{"formula": "Ba2GaPSe2", "sg": "Pnma", "xc": "r2SCAN", "total magnetic moment per atom [μ_B/atom]": 0.00}
{"formula": "CaYHf2N4", "sg": "Imma", "xc": "r2SCAN", "total magnetic moment per atom [μ_B/atom]": 0.00}